DFT results

DFT (r2SCAN) run on amorphous InGaZnO4 (cooled at 270 K/ps), O atom (bonded to 1 Ga and 2 Zn; to 1 In, 1 Ga and 1 Zn without the defect; 3.63 Å from the defect) at interstitial H (charge -1; as a hydroxyl; nearest metals Zn at 2.5 Å, Ga at 2.8 Å, In at 2.9 Å, Zn at 3.0 Å and Ga at 3.1 Å) (remark: such values missed their lab check; a learned potential made the glass; metals trap two of the electrons, and in HSE06 such forms are almost never as stable as charge +1; includes a lasting rearrangement of the glass; the sign means little, as η is near 1) finished: ¹⁷O QCC (C_Q) = -4.84 MHz, electric field gradient asymmetry parameter = 0.99
PBEsol ΔSCF on r²SCAN+rVV10 geometries run on α-cristobalite SiO2(101) with 4.9 single silanols per nm², C atom (in a molecule with no bond to the surface; bonded to 3 F and C; one of 2 alike) of intact adsorbed hexafluoroacetylacetone (enol), coverage 0.61 per nm² (remark: its lab check passed, but had no case like this) finished: C 1s core-electron binding energy (CEBE) from the adsorbate-free substrate's vacuum level on a scale anchored to one measured line = 298.54 eV
RPBE on rescaled PBEsol geometries run on (401) copper surface (Fm-3m), non-reconstructed, misoriented from the (100) plane (remark: not checked against measurements) finished: E_vac − EF = 4.2 eV; vs expt.: Cu (Fm-3m): work function = 4.7 eV (photoelectric)
BEEF-vdW on rev-vdW-DF2 geometries run on bare (111) surface of Cu2O, ordered monolayer of the thiol C6HF5S (R-SH → RS* + H*, R = pentafluorophenyl, H* on a surface anion) (remark: not checked against measurements; a non-stoichiometric surface may be more stable; a small difference, which magnifies errors; at one density or more, the molecules pull a cation off the surface, and may etch it; at one density or more, includes a rearrangement of the surface) finished: grafting energy per additional molecule between grafting densities of 2.15 and 3.23 nm⁻² (negative = favourable) = -1.9 eV
LAK on r²SCAN geometries run on amorphous In-Ga-Zn oxide (In:Ga:Zn = 10:1:1), In atom (bonded to 6 O; 3.68 Å from the defect) at interstitial H (charge -1; as a hydroxyl; nearest metals In at 2.6 Å, In at 2.6 Å, In at 2.8 Å, In at 2.9 Å and In at 3.0 Å) (remark: such values missed their lab check, which had only other elements; a learned potential made the glass; it may ionize in a larger cell; metals trap two of the electrons, and in HSE06 such forms are almost never as stable as charge +1; includes a lasting rearrangement of the glass) finished: C_Q (e²qQ/h) of ¹¹⁵In = 162 MHz
HSE06+D3(BJ)//r²SCAN+rVV10 run on 2-atom gold nucleus on the surface of monolayer MoS2, unreacted adsorbed state (remark: the same calculation in r2SCAN+rVV10 missed its lab check) finished: energy of the heaped or upright form less the flat-lying form = -0.32 eV
LC-ωPBE-D3(BJ)/SMD//B3LYP-D4 run on the aqueous oxidation of the Si-Si bond of SiH2(OH)-SiH3 (a cluster model of silicon) by peracetic acid, 3 further explicit waters, etchant at 1 mol/L, multistep oxidation (remark: this method missed its lab check; the change with temperature is unreliable) finished: common logarithm of the transition-state theory (TST) rate per bond per second in 1 molar etchant at 80 °C = -3.8
HSE06 on r²SCAN+rVV10 geometries run on Al0.83Sc0.17N in the wurtzite structure with 4.17% of its cations and 4.17% of its nitrogen atoms removed to form compensating vacancies, fully relaxed, single Al38Sc8N46 SQS (remark: this method missed its lab check) finished: theoretical electronic band gap (counting any defect levels) = 1.8 eV
hybrid DFT (HSE06) run on dangling bond on a silicon atom with two Si and one O nearest neighbors, in the vicinity of the interface of the Si(001)/SiO2/HfO2 stack, 0.5 Å into the Si from interface 4, the lower (001) face of Si against SiO2, total charge 0, reaction: Si-H → bare Si + H in a nearby bond (remark: one path at one site in one model; the bonds that change differ from those named; this method missed its lab check) finished: barrier for the forward reaction = 2.85 eV, reverse barrier = 0.96 eV, ΔE_rxn = 1.90 eV
B3LYP-D4/C-PCM run on intermediate in the aqueous cleavage of the Si-Si bond of Si(SiH3)(OH)2-SiH3 (a cluster model of silicon) by water (helped by H3PO4), 3 further explicit waters, etchant at 1 mol/L, direct path with no adduct; at this point: with the bond broken and a new group on the center finished: Si(central)–Si(leaving) bond length = 4.105 Å
B2GP-PLYP-D3(BJ)//ωB97X-D3(BJ) run on gas-phase dissociative electron attachment e⁻ + Hf(vinyl)Cl3 → HfCl3 + C2H3⁻ (remark: not checked against measurements) finished: thermochemical threshold Eth(0 K) = 3.20 eV
DFT (r2SCAN) run on zirconium boride (P6/mmm), slip by 1/3[11-2-3] on the (01-11) plane, interlayer distance across the slip plane: 1.45 Å finished: magnitude of the slip displacement vector = 4.758 Å
DLPNO-CCSD(T)/CBS//B3LYP-D4 plus ωB97M-V/SMD solvation run on the aqueous cleavage of the Si-N bond of Si(NHSiH3)F2-NHSiH3 (a cluster model of silicon nitride) by F⁻, 3 further explicit waters, etchant at 1 mol/L, associative path (remark: this method missed its lab check; the change with temperature is unreliable; ωB97M-V's Si-N barriers are far below those from measured etch rates) finished: common logarithm of the transition-state theory (TST) rate per bond per second in 1 molar etchant at 80 °C = 2.0
DFT (r2SCAN) run on amorphous Hf41Si11N48 with one added Rh atom, largest-void insertion with ionic relaxation, mean of the per-site values (remark: a learned potential made the glass) finished: QB(Rh) at the TS of the lowest-Ea hop = -1.09 e, atoms-in-molecules (AIM) volume of Rh at the saddle of the easiest diffusion jump = 22.2 Å³, local magnetic moment of Rh at the transition state of the lowest-barrier jump = 0.0 μB, distance between Rh and the closest neighboring atom at the saddle point of the lowest-barrier jump = 2.17 Å
r²SCAN ΔSCF on HSE06 geometries run on amorphous In3GaZn2O8 capped with amorphous Al2O3, Al atom (bonded to 4 O at 1.69 to 1.99 Å; 3.2 Å from the defect's centre; 1.2 Å into the amorphous Al2O3 from the interface) at an O vacancy with added 2 H (charge +4; 0.3 Å into the amorphous In3GaZn2O8 from the interface) in a stack (remark: atoms' shifts narrowly missed their lab check; one small model of the interface; includes a wider rearrangement of the stack; the passivant doesn't stay bonded at the defect; a lower structure may be missing; the frozen core made Al's shifts 12% off in test molecules) finished: Al 2p core-level shift relative to the same atom in the defect-free structure = 1.51 eV
HSE06 on r²SCAN+rVV10 geometries run on wurtzite GaN with substitutional Zn (8.33% of cations) and substitutional O (8.33% of anions), zero stress, single Ga44Zn4N44O4 SQS, homogeneous polarization switching via the nonpolar h-BN-like phase finished: theoretical electronic band gap (at the transition state) = 2.6 eV
ωB97M-V//ωB97X-D3(BJ) run on gaseous SiCl3(OSiMe3), name: trichloro(trimethylsiloxy)silane (remark: not checked against measurements) finished: vertical ionization energy = 10.63 eV, adiabatic ionization energy = 9.60 eV, adiabatic electron affinity = 0.33 eV, anion vertical electron detachment energy (VEDE) = 2.60 eV
rev-vdW-DF2 run on the reaction Mo(HBr)(NH2)Br2* → Mo(NH2)Br2* + HBr* on Mo/N-terminated β-Mo2N(001) (remark: this method missed its lab check) finished: transition-state energy relative to the adsorbed reactant = 0.44 eV
DFT (PBEsol) run on S substitution for Si at the (113) TB of C54 TiSi2, one impurity atom per 0.72 nm², a being the shortest cell edge and c the longest (remark: not checked against measurements) finished: energy change on moving the solute from a substitutional site in bulk TiSi2 to the most stable segregation site = -0.35 eV
hybrid DFT (HSE06) run on Cl_Se defect in a free-standing 2H-MoSe2 monolayer (remark: a charge is only barely stable) finished: ground-state charge for electron chemical potential at midgap = 1 e, upper limit of the stable charge-state range = 1 e, minimum stable defect charge q_min = -1 e
r²SCAN+rVV10 run on AlN(10-10), with one OH on each top Al and one H on each top N, after adsorbing 8.6 HCl per nm², removal of one surface atom as NH3(g), in-plane supercell area: 0.93 nm2 (remark: not checked against measurements; a rebuilt layer, which a real surface needn't reach; an upper bound; the starting surface has a lower form) finished: energy of removal at the most favourable site found, using surface ligands where any are needed = 1.65 eV
hybrid DFT (HSE06) run on magnesium monoxide, Co_i defect (remark: a lower state may be missing; less sure for a partly filled d or f shell; a charge may not be stable; the host's gap may be too narrow; this method missed its lab check) finished: (-/0) charge transition level above the VBM = 6.45 eV, (-/0) charge transition level below the CBM = 0.09 eV
CCSD(T)//ωB97X-D3(BJ) run on gas-phase dissociative electron attachment e⁻ + TeH(OSiMe3) → TeH⁻ + OSiMe3 (remark: not checked against measurements) finished: thermochemical threshold Eth(0 K) = 0.72 eV
DFT (r2SCAN) run on amorphous In-Ga-Zn-O (In:Ga:Zn = 2:2:1), O atom (bonded to 1 In and 2 Ga at 1.80 to 2.19 Å), no defects, quench #5 (remark: such values missed their lab check; a learned potential made the glass) finished: ¹⁷O QCC (C_Q) = 5.11 MHz, electric field gradient asymmetry parameter = 0.64